DFT results

Hf2Co2Al (Immm) / r2SCAN / resistivity × MFP, worst axis 32.9 ×10⁻¹⁶ Ω m²
monoclinic K$_{2}$Tl$_{2}$S$_{3}$ (C2/m, no. 12) / r2SCAN+rVV10 shifted to the HSE06 gap / refractive index n for 589 nm light polarised at 55° to the c axis 2.05 / refractive index at 589 nm in a direction 34° from the a axis 2.33 / refractive index along the b axis at 589 nm 2.46
orthorhombic VMoRhPt (Pmmm, no. 47) / r2SCAN / Pt 5d electron count per atom (filled states) 8.8 / mean energy of the filled platinum 5d states measured from the Fermi level -4.44 eV
tetragonal Ca$_{2}$MgAu$_{4}$Zn$_{3}$ (P-4m2, no. 115) / r2SCAN / plasma frequency ω$_{p}$ 5.37 eV / root mean square (RMS) electron velocity on the Fermi surface 7.82 ×10⁵ m/s / figure of merit ρ$_{0λ}$ 13.9 ×10⁻¹⁶ Ω m² / smallest principal plasma frequency 4.76 eV / maximum plasma frequency 5.65 eV / figure of merit ρλ along the optimal transport axis 12.4 ×10⁻¹⁶ Ω m²